Computed values

formula & space group & system & functional & remark & result & observed \\
\hline
ScInN₂ & Cm & -3.6% [100] uniaxial strain, lateral dimensions fixed & GGA-PBE & - & directionally averaged hole effective mass (harmonic mean) 0.948 m0 & - \\
rutile TiO2 & P42/mnm & +0.75% shear strain between [100] and [001] & mBJ & - & directionally averaged hole effective mass (harmonic mean) 2.534 m0 & unstrained TiO2 (anatase, I41/amd): hole mass = 0.8 m_e (298 K) \\
WMoS4 & R3m & +3% uniaxial strain along [11-20], other dimensions held & vdW-DF-C09 & - & directionally averaged hole effective mass (harmonic mean) 0.599 m0 & - \\
Sc₃InAl₂N₆ & P3m1 & - & SCAN & - & directionally averaged hole effective mass (harmonic mean) 0.553 m0 & - \\
Hf3SiO8 & P2/m & at 3 GPa & GGA-PBEsol & - & directionally averaged hole effective mass (harmonic mean) 1.862 m0 & - \\
hexagonal gallium monophosphide & - & - & PW91 & - & directionally averaged hole effective mass (harmonic mean) 0.261 m0 & GaP (sphalerite, F-43m): hole mass = 0.67 m_e \\
Sr₂HfTiO₆ & C2/m & - & LAK & doubtful & directionally averaged hole effective mass (harmonic mean) 1.874 m0 & - \\
orthorhombic MgGeN2 & Pna21 & - & GGA-PBEsol & - & directionally averaged hole effective mass (harmonic mean) 0.552 m0 & - \\
InAl₂N₃ & P3m1 & - & GGA-PBEsol & doubtful & directionally averaged hole effective mass (harmonic mean) 0.543 m0 & - \\
Ga₂TeSe & P6₃mc & - & LDA & - & directionally averaged hole effective mass (harmonic mean) 0.130 m0 & - \\
Pb₆W₂O₁₀Br₃Cl & Amm2 & under uniaxial strain of +2% in the [001] direction & GGA-PBE & - & directionally averaged hole effective mass (harmonic mean) 0.962 m0; E_strain 0.502 meV/atom; uniaxial stress (tension positive) 0.510 GPa & - \\
LiInPI & R3m & P = 0.5 GPa & PBE+D3(BJ) & doubtful & directionally averaged hole effective mass (harmonic mean) 0.391 m0 & - \\
HfCl4 & P2/c & +1% uniaxial strain along [001] & LDA & doubtful: the differences between the cells may be largely numerical noise or rounding & directionally averaged hole effective mass (harmonic mean) 1.605 m0 & - \\
LiMg₆InO₈ & P4/mmm & +1.5% biaxial strain parallel to (110) & GGA-PBE & doubtful & directionally averaged hole effective mass (harmonic mean) 1.481 m0 & - \\
Cu₄SiCS₆ & C2 & - & optB88-vdW & - & directionally averaged hole effective mass (harmonic mean) 0.645 m0 & - \\
Sr₂ZrHfO₆ & P4/mmm & cell parameters taken from Sr₂ZrTiO₆ & GGA-PBE & doubtful & directionally averaged hole effective mass (harmonic mean) 1.239 m0 & - \\